First-principles data

- pristine Rh(111), ordered monolayer of the phosphonic acid C2H7O3P (R-PO(OH)2 → RPO3H* + ½ H2, R = ethyl), grafting density 4.6 molecules/nm², 2 per simulation cell: r2SCAN+rVV10 on rev-vdW-DF2 geometries (remark: not checked against measurements) average reaction energy per adsorbate (uncoated surface and gas as reference, negative = favourable) -1.89 eV, Φ$_{bare}$ 5.25 eV
- pristine Pt(111), ordered monolayer of the phosphonic acid C4H11O3P (R-PO(OH)2 → RPO3H* + ½ H2, R = butyl), grafting density 5 molecules/nm², 1 per simulation cell: rev-vdW-DF2 (remark: not checked against measurements; includes a rearrangement of the surface) average reaction energy per adsorbate (uncoated surface and gas as reference, negative = favourable) -1.05 eV, monolayer formation energy per unit area from the uncoated surface and the gas (negative if favourable) -5.3 eV/nm²
- pristine Cu(110), ordered monolayer of the amine C18H39N (R-NH2 → RNH2*, R = octadecyl), grafting density 4.46 molecules/nm², 2 per simulation cell: BEEF-vdW on rev-vdW-DF2 geometries (remark: not checked against measurements; a thicker slab binds a little more weakly) average reaction energy per adsorbate (uncoated surface and gas as reference, negative = favourable) -1.69 eV
- bare GaN(10-10), ordered monolayer of the alcohol C4H10O (R-OH → RO* + H*, R = butyl, H* on a surface anion), 3.04 molecules per nm², 1 per cell: rev-vdW-DF2 (remark: not checked against measurements) average reaction energy per adsorbate (uncoated surface and gas as reference, negative = favourable) -2.82 eV, monolayer formation energy per unit area from the uncoated surface and the gas (negative if favourable) -8.6 eV/nm²
- pristine Re(0001), ordered monolayer of the phosphonic acid C4H11O3P (R-PO(OH)2 → RPO3H* + ½ H2, R = butyl), grafting density 4.36 molecules/nm², 2 per simulation cell: optB88-vdW on rev-vdW-DF2 geometries (remark: not checked against measurements) average reaction energy per adsorbate (uncoated surface and gas as reference, negative = favourable) -2.70 eV
- pristine Ni(111), ordered monolayer of the carboxylic acid C12H25NO2 (R-COOH → RCOO* + ½ H2, R = 11-aminoundecyl), grafting density 3.85 molecules/nm², 1 per simulation cell: rev-vdW-DF2 (remark: not checked against measurements) average reaction energy per adsorbate (uncoated surface and gas as reference, negative = favourable) -1.83 eV, monolayer formation energy per unit area from the uncoated surface and the gas (negative if favourable) -7.0 eV/nm², Φ$_{bare}$ 5.37 eV